Computed values

| Compound | Space group | Case | Functional | Remark | Result |
|---|---|---|---|---|---|
| strontium iron aluminum oxide Sr2FeAlO6 | P4/mmm, no. 123 | neutral oxygen vacancy (V_O) (next to 1 Al and 1 Fe), 40-atom cell | HISS | doubtful | net magnetic moment of the simulation cell (spin only) 15.63 Bohr magnetons |
| ordered Ge1.5Si1.5N4 | Cc, no. 9 | neutral germanium vacancy (V_Ge) (site 1 of 3), 28-atom cell | MGGAC | - | net magnetic moment of the simulation cell (spin only) 2 Bohr magnetons; maximum local spin moment 0.706 Bohr magnetons |
| intermetallic ScRhZn4 | F-43m, no. 216 | titanium dopant on a scandium site (Ti_Sc), 1 in 4 | optB88-vdW | - | net magnetic moment of the simulation cell (spin only) 1 Bohr magnetons; maximum local spin moment 0.816 Bohr magnetons |
| AsOF | Pna2_1, no. 33 | silicon dopant on an arsenic site (Si_As), 1 in 8 | r2SCAN+D3(BJ) | - | net magnetic moment of the simulation cell (spin only) 1 Bohr magnetons; maximum local spin moment 0.139 Bohr magnetons |
| RbK2SbBr6 | R3, no. 146 | neutral rubidium vacancy (V_Rb), 40-atom cell | PBEsol | - | net magnetic moment of the simulation cell (spin only) 0.977 Bohr magnetons; maximum local spin moment 0.056 Bohr magnetons |
| rhombohedral BaTiO3 | R3m, no. 160 | cobalt dopant on a titanium site (Co_Ti), 1 in 9 | PBEsol | - | net magnetic moment of the simulation cell (spin only) 5 Bohr magnetons; maximum local spin moment 2.962 Bohr magnetons |
| SeS2 | P1, no. 1 | indium dopant on a selenium site (In_Se) (site 1 of 2), 1 in 12 | LDA | doubtful | net magnetic moment of the simulation cell (spin only) 0.489 Bohr magnetons; maximum local spin moment 0.049 Bohr magnetons |
| ordered CdSe0.5Te0.5 | Pmm2, no. 25 | neutral cadmium vacancy (V_Cd) (site 1 of 6), 24-atom cell | r2SCAN | doubtful | net magnetic moment of the simulation cell (spin only) 0.121 Bohr magnetons; maximum local spin moment 0.072 Bohr magnetons |
| potassium rhodium oxide KRhO2 | R-3m, no. 166 | platinum dopant on a rhodium site (Pt_Rh), 1 in 7 | r2SCAN | - | net magnetic moment of the simulation cell (spin only) 0.999 Bohr magnetons; maximum local spin moment 0.567 Bohr magnetons |
| LiMnPO4 | Cmcm, no. 63 | neutral oxygen vacancy (V_O) (3-fold site), 28-atom cell | BLYP | not the ground state | net magnetic moment of the simulation cell (spin only) 20 Bohr magnetons; maximum local spin moment 4.493 Bohr magnetons |
| rubidium chromium chloride RbCrCl3 | C2/c, no. 15 | neutral chlorine vacancy (V_Cl) (site 3 of 3), 40-atom cell | r2SCAN | not the ground state | net magnetic moment of the simulation cell (spin only) 33 Bohr magnetons; maximum local spin moment 3.918 Bohr magnetons |
| HfV2O7 | Pa-3 | Re substituting for V, 1 in 8 | r2SCAN | - | net magnetic moment of the simulation cell (spin only) 2 Bohr magnetons; maximum local spin moment 0.600 Bohr magnetons |
| SrNb2V2O11 | Cm | Zr substituting for V (site 1 of 2), 1 in 4 | r2SCAN+D3(BJ) | - | net magnetic moment of the simulation cell (spin only) 1 Bohr magnetons; maximum local spin moment 0.365 Bohr magnetons |
| In3GaSe2S2 | P3m1 | neutral In vacancy (site 2 of 6), 48-atom cell | DD-r2SCANH | doubtful | net magnetic moment of the simulation cell (spin only) 0.500 Bohr magnetons; maximum local spin moment 0.109 Bohr magnetons |
| ordered W0.2Mo0.8S1.6Se0.4 | Cm, no. 8 | rhenium dopant on a molybdenum site (Re_Mo) (site 3 of 4), 1 in 12 | LDA | doubtful | net magnetic moment of the simulation cell (spin only) 0.432 Bohr magnetons; maximum local spin moment 0.149 Bohr magnetons |
| magnesium aluminum niobium oxide Mg4AlNbO8 | F-43m, no. 216 | neutral magnesium vacancy (V_Mg), 56-atom cell | SCAN+rVV10 | - | net magnetic moment of the simulation cell (spin only) 2 Bohr magnetons; maximum local spin moment 0.466 Bohr magnetons |
| Hf3VO8 | C2/m | neutral O vacancy (site 3 of 3), 36-atom cell | r2SCAN | - | net magnetic moment of the simulation cell (spin only) 5 Bohr magnetons; maximum local spin moment 1.558 Bohr magnetons |
| clinopyroxene LiFeSi2O6 | C2/c, no. 15 | germanium dopant on an iron site (Ge_Fe), 1 in 4 | r2SCAN+rVV10 | not the ground state | net magnetic moment of the simulation cell (spin only) 14 Bohr magnetons; maximum local spin moment 3.903 Bohr magnetons |
| Mg8C8GeN15 | C2/m, no. 12 | far pair | r2SCAN | - | net magnetic moment of the simulation cell (spin only) 2 Bohr magnetons; maximum local spin moment 0.093 Bohr magnetons; pair binding energy (negative = bound) -0.195 eV |
| BaMgAg2V2O8 | P-3, no. 147 | zirconium dopant on a vanadium site (Zr_V), 25% Zr | r2SCAN+D3(BJ) | - | net magnetic moment of the simulation cell (spin only) 1 Bohr magnetons; maximum local spin moment 0.303 Bohr magnetons |
| potassium arsenide K2As3 | Fmmm, no. 69 | neutral arsenic vacancy (V_As) (site 1 of 2), 30-atom cell | PBEsol | - | net magnetic moment of the simulation cell (spin only) 1.032 Bohr magnetons; maximum local spin moment 0.135 Bohr magnetons |
| CaHOAt | C2/m | Te substituting for At, 1 in 8 | HSE06 | doubtful | net magnetic moment of the simulation cell (spin only) 0.000 Bohr magnetons; maximum local spin moment 0.000 Bohr magnetons |
| clinohedrite (CaH2ZnSiO5) | - | nitrogen dopant on an oxygen site (N_O) (site 5 of 5), 1 in 20 | r2SCAN | - | net magnetic moment of the simulation cell (spin only) 1 Bohr magnetons; maximum local spin moment 0.583 Bohr magnetons |
| geikielite (MgTiO3) | R-3 | Cu substituting for Ti, 12.5% Cu | HSE06 | - | net magnetic moment of the simulation cell (spin only) 1 Bohr magnetons |
| Cs2NaMnH6 | P-3m1 | neutral Mn vacancy, 60-atom cell | r2SCAN | - | net magnetic moment of the simulation cell (spin only) 13 Bohr magnetons; maximum local spin moment 2.583 Bohr magnetons |
| HMnNiO3 | Cmc2_1, no. 36 | silver dopant on a manganese site (Ag_Mn), 1 in 4 | r2SCAN | - | net magnetic moment of the simulation cell (spin only) 4 Bohr magnetons; maximum local spin moment 3.362 Bohr magnetons |
| francium silver gallium fluoride Fr2AgGaF6 | Fm-3m, no. 225 | neutral francium vacancy (V_Fr), 30-atom cell | r2SCAN | - | net magnetic moment of the simulation cell (spin only) 1 Bohr magnetons; maximum local spin moment 0.238 Bohr magnetons |
| Ca3SiO5 | P6_3mc, no. 186 | chlorine dopant on an oxygen site (Cl_O) (site 3 of 3), 1 in 20 | WC | - | net magnetic moment of the simulation cell (spin only) 1 Bohr magnetons; maximum local spin moment 0.409 Bohr magnetons |
| ordered W0.5Mo0.5SSe | Pmm2, no. 25 | neutral molybdenum-on-selenium antisite defect (Mo_Se) (next to 2 Mo and 1 W), 24-atom cell | LDA | - | net magnetic moment of the simulation cell (spin only) 1.961 Bohr magnetons; maximum local spin moment 1.419 Bohr magnetons |
| tetragonal WO3 | P4/nmm, no. 129 | lithium dopant on a tungsten site (Li_W), 1 in 8 | LAK | - | net magnetic moment of the simulation cell (spin only) 1 Bohr magnetons; maximum local spin moment 1.389 Bohr magnetons |
| chalcopyrite AgGaS2 | - | tellurium dopant on a silver site (Te_Ag), 10% Te | PBEsol | - | net magnetic moment of the simulation cell (spin only) 1 Bohr magnetons; maximum local spin moment 0.324 Bohr magnetons |
| BaCuP2O7 | P-1, no. 2 | potassium dopant on a barium site (K_Ba), 1 in 4 | PBEsol | - | net magnetic moment of the simulation cell (spin only) 3 Bohr magnetons; maximum local spin moment 0.517 Bohr magnetons |